First-principles data

[Ta(NCS)(OH)4(H2O)] in aqueous solution, octahedral, singlet, ligand bound by 1 N; ligand, in any protonation state: thiocyanate
functional: B3LYP-D4/C-PCM with 12 explicit outer waters
avg. d(Ta–N_ligand): 2.177 Å
mean Ta–O(hydroxo) distance: 1.934 Å
⟨r(Ta–OH2)⟩: 2.285 Å
no. of H-bonds donated to outer H₂O: 6
number of H-bonds accepted by the solute from the outer waters: 5